According to DFT-r2SCAN, the Ti3ScCu3O9(10-10) surface [P3, trigonal] has a surface energy of 0.90 J/m2.